When CsLi2RbS2 (P4mm) is calculated with DFT-HSE06, the elastic constant C13 is 13.54 GPa, the elastic constant C33 is 23.25 GPa, the elastic constant C44 is 11.40 GPa, the Poisson's ratio (Voigt–Reuss–Hill average) is 0.228, the longitudinal sound velocity v_l (polycrystalline) is 3.458 km s⁻¹ and the transverse elastic wave velocity in the polycrystal is 2.052 km s⁻¹.
When YbLuCo4 (I-4m2) is calculated with DFT-PBEsol (remark: doubtful), the mass density is 11.40 g cm⁻³, the average nearest-neighbor distance is 2.607 angstrom, the mean interatomic distance between ytterbium and its 16 nearest neighbouring atoms is 2.926 angstrom and the mean interatomic distance between lutetium and its 16 nearest neighbouring atoms is 2.926 angstrom.
When GeNi2PrSi (Cmcm) is calculated with DFT-HSE06 (remark: not the ground state), the net magnetic moment μ is 0.4 Bohr magnetons per atom.
We ran DFT-PBEsol on CdMg2Se6Zn3 (P3m1) and found that its harmonic mean of the directional hole effective masses is 0.412 m₀, its Voigt–Reuss–Hill shear modulus is 18.91 GPa, its Hill Young's modulus E_H is 50.92 GPa, its elastic constant C11 is 81.66 GPa and its elastic constant C12 is 43.26 GPa.
When AgCuGa2La (I-4m2) is calculated with DFT-PBEsol, the lowest optical phonon frequency at Γ (imaginary shown as negative) is 37.40 1/cm.
We ran vdW-DF3-opt1 on Ag2CdPbS2Se2 (Fmm2) (remark: doubtful: it includes the strain energy of another functional's geometry) and found that its formation energy is -0.2 eV per atom.
When AlIn3PAsSb2 (Cm) is calculated with DFT-r2SCAN, the atomic volume is 29 Å³ per atom.
When face-centered cubic Au (uniaxially strained by +3% along [110], zero transverse strain) is calculated with MACE-MPA-0 (machine-learned potential), the energy difference ΔE with respect to the unstrained lattice is 7.473 meV per atom and the uniaxial stress σ (positive in tension) is 4.162 GPa.
We ran DFT-PBEsol on AuI2Tl (C2/m) (-1% axial strain in the [001] direction) and found that its lowest optical phonon frequency at Γ (imaginary shown as negative) is 26.78 1/cm, its orientationally averaged electronic relative permittivity ε_r,∞ is 6.677 and its directionally averaged long-wavelength refractive index is 2.584.
When AlAs3N3Sb (Cm) is calculated with DFT-r2SCAN, the mass density is 5.104 g cm⁻³, the average nearest-neighbor distance is 1.914 angstrom, the a-axis lattice constant is 7.241 angstrom, the b lattice parameter is 7.774 angstrom, the length of lattice vector c is 5.503 angstrom and the lattice angle β of the conventional cell is 119.2 degrees.
We ran MACE-MPA-0 (machine-learned potential) on Co4NiTa (F-43m) (remark: without LO-TO splitting) and found that its ω_max(Γ) is 356 1/cm.
When FeNbSb half-Heusler is calculated with DFT-r2SCAN, the a-axis lattice constant is 5.923 angstrom, the mass density is 8.647 g cm⁻³, the average nearest-neighbor distance is 2.565 angstrom, the shortest bond length from Nb to its first coordination sphere is 2.565 angstrom and the maximum first-shell bond length around niobium is 2.565 angstrom. In the lab, it shows a = 5.95 Å (half-Heusler).